Relaxed structures from a DFT study of these cases:
- tricarbonyl(trimethylenemethane)ruthenium adsorbed on a full inhibitor layer of 1-octanethiol (bound by OctSH → C8H17S* + ½ H2; 5.7 per nm²) on bare Ru(0001)
- the reaction Ru(tmm)(CO)3 → Ru(tmm)(CO)2* + CO* (Ru(tmm)(CO)3 = tricarbonyl(trimethylenemethane)ruthenium) at a full inhibitor layer of 1-octanethiol (bound by OctSH → C8H17S* + ½ H2; 5.7 per nm²) on bare Ru(0001)
- the reaction [C8H17S]* + Ru(tmm)(CO)3 → [C8H17S]Ru(tmm)(CO)2* + CO (Ru(tmm)(CO)3 = tricarbonyl(trimethylenemethane)ruthenium) at a full inhibitor layer of 1-octanethiol (bound by OctSH → C8H17S* + ½ H2; 5.7 per nm²) on bare Ru(0001)
- the reaction Ru(tmm)(CO)3 → C7H5O3Ru* + H* (by C-H scission; Ru(tmm)(CO)3 = tricarbonyl(trimethylenemethane)ruthenium) at a full inhibitor layer of 1-octanethiol (bound by OctSH → C8H17S* + ½ H2; 5.7 per nm²) on bare Ru(0001)
- tricarbonyl(trimethylenemethane)ruthenium adsorbed on a full inhibitor layer of 1-octanethiol (bound by OctSH → C8H17S* + ½ H2; 5.7 per nm²), less one molecule per cell, on bare Ru(0001)
- the reaction Ru(tmm)(CO)3 → Ru(tmm)(CO)2* + CO* (Ru(tmm)(CO)3 = tricarbonyl(trimethylenemethane)ruthenium) at a full inhibitor layer of 1-octanethiol (bound by OctSH → C8H17S* + ½ H2; 5.7 per nm²), less one molecule per cell, on bare Ru(0001)
- the reaction [C8H17S]* + Ru(tmm)(CO)3 → [C8H17S]Ru(tmm)(CO)2* + CO (Ru(tmm)(CO)3 = tricarbonyl(trimethylenemethane)ruthenium) at a full inhibitor layer of 1-octanethiol (bound by OctSH → C8H17S* + ½ H2; 5.7 per nm²), less one molecule per cell, on bare Ru(0001)
- the reaction Ru(tmm)(CO)3 → C7H5O3Ru* + H* (by C-H scission; Ru(tmm)(CO)3 = tricarbonyl(trimethylenemethane)ruthenium) at a full inhibitor layer of 1-octanethiol (bound by OctSH → C8H17S* + ½ H2; 5.7 per nm²), less one molecule per cell, on bare Ru(0001)

They can include metastable forms and reference structures, such as a clean host or a free molecule. Learned potentials proposed many of the starting structures, and made any amorphous part.

A slab (C71H142O3Ru101S8), relaxed in r2SCAN+rVV10 with the first 50 atoms held:
325
Lattice="13.485 0 0 -6.7425 11.6784 0 0 0 35" pbc="T T F"
Ru 0 1.557 6
Ru 2.697 1.557 6
Ru 5.394 1.557 6
Ru 8.091 1.557 6
Ru 10.788 1.557 6
Ru -1.349 3.893 6
Ru 1.348 3.893 6
Ru 4.045 3.893 6
Ru 6.742 3.893 6
Ru 9.439 3.893 6
Ru -2.697 6.229 6
Ru 0 6.229 6
Ru 2.697 6.229 6
Ru 5.394 6.229 6
Ru 8.091 6.229 6
Ru -4.046 8.564 6
Ru -1.349 8.564 6
Ru 1.348 8.564 6
Ru 4.045 8.564 6
Ru 6.742 8.564 6
Ru -5.394 10.9 6
Ru -2.697 10.9 6
Ru 0 10.9 6
Ru 2.697 10.9 6
Ru 5.394 10.9 6
Ru 1.348 0.779 8.126
Ru 4.045 0.779 8.126
Ru 6.742 0.779 8.126
Ru 9.439 0.779 8.126
Ru 12.136 0.779 8.126
Ru 0 3.114 8.126
Ru 2.697 3.114 8.126
Ru 5.394 3.114 8.126
Ru 8.091 3.114 8.126
Ru 10.788 3.114 8.126
Ru -1.349 5.45 8.126
Ru 1.348 5.45 8.126
Ru 4.045 5.45 8.126
Ru 6.742 5.45 8.126
Ru 9.439 5.45 8.126
Ru -2.697 7.786 8.126
Ru 0 7.786 8.126
Ru 2.697 7.786 8.126
Ru 5.394 7.786 8.126
Ru 8.091 7.786 8.126
Ru -4.046 10.121 8.126
Ru -1.349 10.121 8.126
Ru 1.348 10.121 8.126
Ru 4.045 10.121 8.126
Ru 6.742 10.121 8.126
Ru -0.004 1.549 10.245
Ru 5.403 1.547 10.236
Ru 2.695 1.559 10.235
Ru 8.088 1.558 10.236
Ru -1.349 3.902 10.245
Ru 4.036 3.887 10.245
Ru 6.755 3.902 10.243
Ru 9.444 3.893 10.236
Ru 0.002 6.237 10.243
Ru 5.398 6.233 10.245
Ru 8.094 6.234 10.245
Ru 4.044 8.568 10.242
Ru -5.406 10.894 10.25
Ru -2.707 10.905 10.23
Ru -0.007 10.903 10.235
Ru 2.708 10.911 10.24
Ru 5.398 10.892 10.232
Ru 10.791 1.553 10.253
Ru 1.361 3.892 10.262
Ru -2.691 6.231 10.253
Ru 2.686 6.247 10.262
Ru -4.048 8.571 10.253
Ru -1.332 8.561 10.268
Ru 1.35 8.55 10.277
Ru 6.742 8.561 10.253
Ru 1.346 0.734 12.337
Ru 4.046 0.775 12.294
Ru 6.721 0.798 12.326
Ru 9.449 0.764 12.32
Ru 12.145 0.782 12.329
Ru -0.014 3.075 12.301
Ru 2.687 3.12 12.33
Ru 5.383 3.133 12.291
Ru 8.112 3.12 12.295
Ru 10.792 3.142 12.306
Ru -1.371 5.43 12.314
Ru 1.393 5.419 12.332
Ru 4.05 5.423 12.301
Ru 6.74 5.459 12.328
Ru 9.433 5.453 12.321
Ru -2.735 7.797 12.328
Ru 2.742 7.79 12.349
Ru 5.422 7.801 12.319
Ru 8.082 7.822 12.342
Ru -4.052 10.122 12.283
Ru -1.367 10.139 12.317
Ru 1.348 10.138 12.289
Ru 4.06 10.149 12.312
Ru 6.778 10.142 12.285
Ru 0.004 7.811 12.557
S 8.057 1.624 14.032
S -0.015 6.029 14.014
S 9.424 6.982 14.048
S 2.708 1.32 14.096
S -1.239 2.262 14.116
S 5.336 4.641 14.055
S 4.196 8.676 14.07
S 0 9.627 14.053
H -3.239 11.093 15.342
H 0.064 0.779 15.45
H 6.515 10.04 15.546
H 7.225 3.206 15.59
H 9.717 3.404 15.649
C 3.043 0.355 15.655
C -0.582 1.616 15.722
C 7.866 2.332 15.725
H -0.658 11.126 15.736
C 4.861 4.554 15.837
C -0.159 6.365 15.818
C 9.642 6.609 15.832
C 4.506 9.296 15.795
C -0.117 10.178 15.811
H 4.021 10.274 15.819
H 1.013 3.025 15.923
H 3.769 4.554 15.857
H -3.073 5.831 15.857
H 1.808 7.215 15.942
H -0.762 7.272 15.888
H 1.835 11.042 15.856
H 4.861 1.412 15.985
H 2.075 0.146 16.119
H -2.602 8.32 16.148
H 5.216 3.584 16.186
H -0.732 5.53 16.23
H 6.47 5.911 16.221
H 8.698 6.173 16.169
H 6.433 8.416 16.211
C 5.955 9.401 16.24
H 12.033 1.232 16.266
H 7.344 1.587 16.331
C 9.204 2.705 16.32
H -0.748 9.459 16.34
H 9.837 1.81 16.369
C 3.931 1.207 16.533
C 0.15 2.683 16.508
H 1.703 5.554 16.502
C 1.179 6.516 16.509
H 4.888 6.589 16.536
H 3.952 8.619 16.453
H 1.771 9.4 16.469
C 1.237 10.355 16.466
H -0.51 3.549 16.632
C 5.484 5.678 16.642
C -3.439 7.82 16.65
H 3.444 2.179 16.669
H -4.256 8.549 16.67
H 8.504 4.254 17.65
H 5.568 10.997 17.633
C 9.051 3.304 17.712
C 5.964 9.974 17.662
H 1.215 1.302 17.785
H 10.994 4.225 17.821
H -1.916 11.381 17.811
H 7.299 0.154 17.883
C 4.249 0.63 17.906
C 0.588 2.196 17.885
C 0.984 7.004 17.941
H 0.487 7.981 17.922
H -5.447 10.57 17.854
C 1.106 10.883 17.892
H 9.81 0.087 18
H -2.304 6.597 18.006
H 2.238 3.562 18.126
C 5.648 5.296 18.109
C -3.042 7.408 18.064
H 5.927 1.939 18.219
H 6.219 4.362 18.167
H 2.989 7.747 18.198
H 8.433 2.638 18.331
H 5.246 9.404 18.269
H 3.317 0.356 18.415
H 10.94 2.579 18.421
C 10.384 3.526 18.408
H 7.29 6.639 18.418
H -1.589 8.957 18.396
C 7.293 9.986 18.409
H -0.296 1.882 18.455
H 0.292 6.33 18.465
H 7.691 8.966 18.479
H 0.489 10.193 18.485
H 4.67 5.077 18.555
H -3.915 6.981 18.577
H 2.984 10.136 18.639
C 2.441 11.088 18.595
C 5.011 1.644 18.75
C 1.34 3.255 18.681
C 2.273 7.113 18.74
H 4.412 2.56 18.827
H 0.715 4.153 18.764
H 2.741 6.124 18.814
C 6.357 6.362 18.928
C -2.463 8.534 18.908
H 5.748 7.274 18.96
H -3.188 9.351 18.99
H 6.717 11.582 19.731
C 10.241 4.038 19.832
H 9.727 5.008 19.83
C 7.113 10.561 19.811
H 8.492 0.932 19.947
H 2.37 1.9 20.002
H -1.276 4.891 20.027
C 2.281 11.651 20.001
H 6.005 0.271 20.078
C 5.373 1.164 20.145
C 1.735 2.792 20.076
C 2.054 7.681 20.134
H 1.562 8.659 20.051
H 10.992 0.83 20.157
H -1.338 7.234 20.2
H -4.333 11.16 20.186
H 7.305 5.007 20.301
C 6.676 5.905 20.344
C -2.048 8.066 20.297
H 6.334 9.983 20.327
H 6.984 2.562 20.435
H 9.592 3.352 20.395
H 3.353 4.187 20.358
H 4.046 8.455 20.379
H -1.383 3.208 20.501
H 0.833 2.473 20.615
C -1.913 4.168 20.555
H -0.553 9.573 20.629
H 1.632 10.985 20.587
C 10.337 0.171 20.744
H 4.462 0.847 20.668
H 1.351 7.038 20.682
H 8.292 7.281 20.677
C -5.124 10.585 20.683
H 5.749 5.596 20.844
H -2.924 7.653 20.817
H -4.731 9.567 20.799
H 4.123 10.891 20.82
C 2.449 3.861 20.891
C 3.335 7.832 20.94
C 6.082 2.231 20.968
H 5.443 3.12 21.04
H 1.806 4.747 20.962
H 3.814 6.851 21.051
C 7.368 6.969 21.182
H 6.734 7.864 21.229
C -1.426 9.159 21.151
H -2.133 9.99 21.256
H 0.946 0.513 21.938
H 9.613 1.715 22.046
C -2.053 4.576 22.013
C 10.147 0.762 22.135
H -2.562 5.546 22.076
C -5.391 11.182 22.059
H 3.529 2.562 22.219
H 2.631 9.426 22.19
H 7.13 0.895 22.275
H 12.137 1.602 22.296
C 2.833 3.405 22.293
H -0.077 5.428 22.306
C 3.107 8.447 22.315
C 6.467 1.762 22.363
H -0.259 7.875 22.42
H 3.371 0.157 22.497
H 10.779 3.858 22.522
H 8.356 5.634 22.547
C -0.994 8.68 22.532
H -0.177 3.697 22.63
H 4.357 4.909 22.638
C 7.695 6.506 22.595
H 5.112 9.228 22.577
H 7.306 10.599 22.55
H 9.492 0.106 22.722
H 8.022 3.241 22.677
C -0.713 4.644 22.728
H 1.946 3.016 22.805
C 11.457 0.975 22.879
H 5.571 1.403 22.884
H 2.393 7.832 22.874
H 0.457 10.246 22.881
H -4.191 7.906 23.015
H -1.855 8.233 23.046
C -4.159 11.228 22.95
H 11.964 0.025 23.06
C 3.455 4.52 23.122
H 6.774 6.157 23.078
C 4.393 8.601 23.114
H -3.751 10.228 23.112
C 7.139 2.848 23.189
H 2.758 5.354 23.239
H 4.867 7.63 23.282
H 6.463 3.689 23.355
C 8.336 7.595 23.441
C -0.408 9.8 23.379
H 7.698 8.481 23.492
H -1.141 10.594 23.538
H 11.3 1.463 23.843
H -0.827 4.848 23.793
H -4.383 11.654 23.931
H 3.737 4.176 24.119
H 4.213 9.06 24.088
H 7.461 2.477 24.165
H -0.077 9.447 24.358
H 8.519 7.258 24.463
O 9.996 4.872 24.934
O 0.81 6.841 24.978
C -2.835 5.618 25.504
C -0.189 6.832 25.536
O -3 9.449 25.634
C -2.541 8.449 25.946
Ru -1.791 6.807 26.582
H -1.698 4.366 28.062
H -0.03 5.136 28.086
C -1.104 5.271 28.063
H 9.781 5.758 28.423
C -3.065 6.632 28.416
C -0.875 7.642 28.448
H 0.204 7.561 28.481
C -1.661 6.461 28.627
H -3.529 7.563 28.718
H -1.29 8.596 28.75

A slab (C71H142O3Ru101S8), relaxed in r2SCAN+rVV10 with the first 50 atoms held:
325
Lattice="13.485 0 0 -6.7425 11.6784 0 0 0 35" pbc="T T F"
Ru 0 1.557 6
Ru 2.697 1.557 6
Ru 5.394 1.557 6
Ru 8.091 1.557 6
Ru 10.788 1.557 6
Ru -1.349 3.893 6
Ru 1.348 3.893 6
Ru 4.045 3.893 6
Ru 6.742 3.893 6
Ru 9.439 3.893 6
Ru -2.697 6.229 6
Ru 0 6.229 6
Ru 2.697 6.229 6
Ru 5.394 6.229 6
Ru 8.091 6.229 6
Ru -4.046 8.564 6
Ru -1.349 8.564 6
Ru 1.348 8.564 6
Ru 4.045 8.564 6
Ru 6.742 8.564 6
Ru -5.394 10.9 6
Ru -2.697 10.9 6
Ru 0 10.9 6
Ru 2.697 10.9 6
Ru 5.394 10.9 6
Ru 1.348 0.779 8.126
Ru 4.045 0.779 8.126
Ru 6.742 0.779 8.126
Ru 9.439 0.779 8.126
Ru 12.136 0.779 8.126
Ru 0 3.114 8.126
Ru 2.697 3.114 8.126
Ru 5.394 3.114 8.126
Ru 8.091 3.114 8.126
Ru 10.788 3.114 8.126
Ru -1.349 5.45 8.126
Ru 1.348 5.45 8.126
Ru 4.045 5.45 8.126
Ru 6.742 5.45 8.126
Ru 9.439 5.45 8.126
Ru -2.697 7.786 8.126
Ru 0 7.786 8.126
Ru 2.697 7.786 8.126
Ru 5.394 7.786 8.126
Ru 8.091 7.786 8.126
Ru -4.046 10.121 8.126
Ru -1.349 10.121 8.126
Ru 1.348 10.121 8.126
Ru 4.045 10.121 8.126
Ru 6.742 10.121 8.126
Ru 0.001 1.547 10.249
Ru 5.4 1.548 10.238
Ru 2.696 1.561 10.231
Ru 8.086 1.559 10.236
Ru 10.794 1.552 10.246
Ru -1.351 3.902 10.242
Ru 9.436 3.893 10.243
Ru -2.692 6.232 10.247
Ru 0.003 6.235 10.241
Ru 8.089 6.233 10.234
Ru -4.051 8.571 10.249
Ru 4.045 8.568 10.241
Ru 6.735 8.56 10.249
Ru -2.71 10.904 10.229
Ru -0.01 10.905 10.236
Ru 2.709 10.907 10.231
Ru 5.398 10.893 10.231
Ru 1.361 3.894 10.265
Ru 4.038 3.882 10.25
Ru 6.747 3.907 10.251
Ru 2.69 6.245 10.28
Ru 5.408 6.231 10.257
Ru 1.35 8.543 10.275
Ru -1.331 8.56 10.266
Ru -5.405 10.895 10.251
Ru 1.347 0.734 12.344
Ru 4.053 0.774 12.297
Ru 6.728 0.793 12.33
Ru 9.452 0.761 12.308
Ru 12.144 0.783 12.329
Ru -0.016 3.079 12.3
Ru 2.699 3.128 12.334
Ru 5.392 3.148 12.301
Ru 8.109 3.12 12.31
Ru 10.791 3.137 12.306
Ru -1.381 5.431 12.307
Ru 1.391 5.422 12.34
Ru 4.037 5.431 12.279
Ru 9.429 5.454 12.315
Ru -2.738 7.798 12.321
Ru 5.422 7.797 12.327
Ru 8.075 7.818 12.335
Ru -4.054 10.119 12.285
Ru -1.372 10.141 12.313
Ru 1.344 10.136 12.285
Ru 4.059 10.147 12.304
Ru 6.776 10.143 12.284
Ru 6.709 5.438 12.36
Ru 2.738 7.798 12.351
Ru 0 7.805 12.556
S 8.149 1.586 14.032
S -0.039 6.021 14.013
S 9.401 6.998 14.026
S -0.011 9.613 14.04
S 2.724 1.402 14.063
S -1.26 2.278 14.103
S 4.203 8.703 14.082
S 5.874 4.317 14.279
H 3.758 5.661 14.421
C 4.41 5.091 15.112
H -0.146 0.738 15.539
H 8.327 4.099 15.475
H 3.801 4.263 15.485
H 6.559 10.135 15.539
H -3.294 11.277 15.455
C 3.049 0.586 15.7
H 9.912 3.388 15.674
H 4.097 10.454 15.686
H -0.588 11.15 15.708
C -0.718 1.644 15.755
C 8.272 2.01 15.832
C -0.231 6.342 15.817
H 5.678 6.656 15.783
C 9.47 6.73 15.832
C 4.525 9.452 15.758
C -0.146 10.152 15.792
H -0.787 7.279 15.88
H 1.882 10.783 15.863
H 4.931 1.575 15.967
H 0.999 2.904 15.956
H -3.36 5.862 15.954
H 1.759 7.102 16.002
C 8.889 3.374 16.068
H 8.457 6.443 16.128
H -2.617 8.325 16.091
H 2.079 0.469 16.189
H 7.242 1.983 16.2
H -0.866 5.536 16.195
C 4.894 6.02 16.209
H 6.422 8.516 16.199
C 5.969 9.512 16.223
H 8.843 1.206 16.302
H 11.847 1.369 16.281
H -0.863 9.496 16.292
C 4.001 1.42 16.53
C 0.094 2.662 16.528
H 1.583 5.436 16.521
C 1.094 6.417 16.543
H 4.073 6.687 16.494
H 3.925 8.865 16.46
H 1.624 9.19 16.537
C 1.197 10.196 16.484
H -0.478 3.592 16.61
C -3.493 7.921 16.609
H -4.237 8.724 16.62
H 3.568 2.417 16.674
H 6.129 4.537 17.177
C 5.411 5.316 17.456
C 8.869 3.756 17.555
H 5.629 11.104 17.639
H 8.624 4.819 17.655
C 5.982 10.065 17.651
H 7.349 0.103 17.812
H 10.986 4.039 17.782
H -1.916 11.534 17.775
C 4.291 0.806 17.896
H 0.989 1.22 17.866
C 0.452 2.174 17.929
H -5.408 10.579 17.877
C 1.086 10.798 17.879
H 4.577 4.802 17.953
H -2.452 6.625 17.967
H 6.96 6.717 17.959
C 0.9 6.886 17.981
C -3.126 7.49 18.026
H 0.396 7.861 17.975
H 3.108 11.538 17.963
H 8.058 3.222 18.067
H 2.205 3.407 18.152
H 2.893 7.652 18.217
H 5.239 9.512 18.241
H 6.023 2.024 18.297
H 10.438 2.445 18.275
C 10.173 3.512 18.302
H 3.342 0.554 18.388
C 6.059 6.296 18.428
H -1.569 8.935 18.369
H 7.663 8.966 18.437
C 7.305 10.003 18.405
H -0.472 1.965 18.484
H 0.215 6.203 18.502
H -4.028 7.128 18.536
H 0.418 10.183 18.496
H 5.384 7.148 18.587
C 2.426 10.944 18.586
C 1.29 3.175 18.713
H 2.899 9.96 18.69
C 5.085 1.743 18.796
H 0.738 4.119 18.793
H 2.685 6.021 18.823
C 2.198 7.003 18.766
H 4.526 2.678 18.917
C -2.467 8.564 18.878
H -3.136 9.426 18.977
H 7.074 4.822 19.628
C 10.102 3.995 19.744
H 8.579 0.909 19.836
H 9.703 5.019 19.756
C 6.428 5.695 19.776
C 7.136 10.528 19.827
H 6.779 11.565 19.788
H -1.338 4.626 19.934
H 2.254 1.775 20.039
C 2.291 11.595 19.954
H 5.997 0.254 20.057
H 11.057 0.636 20.102
C 1.66 2.695 20.11
H -1.417 7.174 20.139
H 1.513 8.544 20.096
C 5.395 1.164 20.168
H 8.036 7.055 20.223
C 1.999 7.562 20.166
H -4.292 11.034 20.233
H 9.375 3.385 20.298
H 5.519 5.316 20.262
C -2.087 8.037 20.255
H 6.334 9.958 20.315
H -1.621 2.97 20.438
H 3.335 4.023 20.375
H 4.005 8.307 20.369
C -2.049 3.981 20.47
H 4.458 0.846 20.646
H 0.744 2.421 20.65
H 7.046 2.479 20.605
H 1.585 11.013 20.563
C 10.348 0.052 20.706
C 7.119 6.686 20.704
H 1.3 6.922 20.722
H -2.989 7.65 20.749
H -0.522 9.455 20.668
C -5.106 10.465 20.702
H 6.478 7.568 20.84
H -4.753 9.428 20.77
H 4.063 10.74 20.828
C 2.423 3.735 20.917
C 3.296 7.699 20.948
H 1.818 4.648 20.99
C 6.116 2.144 21.085
H 3.764 6.712 21.055
H 5.506 3.047 21.205
C -1.427 9.07 21.156
H -2.094 9.932 21.271
H 9.725 1.698 21.926
C -2.153 4.435 21.919
H 8.109 5.222 21.927
H 1.025 0.36 22.028
H -2.617 5.429 21.956
C 10.18 0.711 22.067
C 7.47 6.102 22.065
C -5.357 11.006 22.103
H 12.23 1.387 22.236
H 3.453 2.395 22.245
H -0.144 5.217 22.175
H 2.66 9.317 22.206
H 7.069 0.675 22.321
C 2.8 3.271 22.318
C 3.109 8.323 22.324
H -0.359 7.687 22.41
C 6.438 1.56 22.453
H -0.304 3.501 22.547
H 10.652 3.764 22.456
H 6.554 5.736 22.544
C -1.059 8.523 22.53
H 5.144 9.035 22.539
C -0.805 4.468 22.621
H 4.389 4.714 22.621
H 9.112 7.435 22.555
H 7.313 10.435 22.563
H -3.315 11.552 22.578
H 9.463 0.134 22.664
C 11.488 0.849 22.831
H 1.899 2.933 22.843
H 5.511 1.2 22.917
H 8.047 2.932 22.943
H 2.387 7.731 22.898
C 8.162 7.102 22.983
H -1.957 8.1 23
H 0.451 10.006 22.983
C -4.129 10.955 22.999
C 3.483 4.365 23.127
H 7.543 7.991 23.135
C 4.416 8.437 23.096
H -3.765 9.931 23.108
H 5.167 11.547 23.066
H 2.823 5.228 23.251
H 4.859 7.451 23.259
C 7.123 2.55 23.384
C -0.449 9.582 23.436
H 6.479 3.41 23.584
H -1.151 10.402 23.606
H -0.904 4.705 23.681
H 11.354 1.394 23.769
H 8.373 6.669 23.963
H -4.34 11.337 23.999
H 3.771 4.018 24.121
H 4.274 8.908 24.071
H 7.38 2.092 24.342
H -0.165 9.176 24.41
O 0.76 6.571 24.928
O 10.003 4.473 24.978
C -2.841 5.238 25.537
C -0.229 6.535 25.503
O -3.135 9.047 25.608
C -2.63 8.073 25.931
Ru -1.811 6.47 26.58
H -1.608 4.057 28.097
H 0.036 4.878 28.07
C -1.042 4.98 28.069
C -3.037 6.284 28.446
H 0.202 7.316 28.422
C -0.88 7.363 28.412
H 9.838 5.391 28.484
C -1.624 6.161 28.628
H -3.523 7.205 28.744
H -1.318 8.308 28.708
